DFT results

r2SCAN meta-GGA gives tetragonal NiNaPS4 (I4/mcm) an electron mass (in the ab plane) of 1.4 m_e and an electron mass (along c) of 0.55 m_e.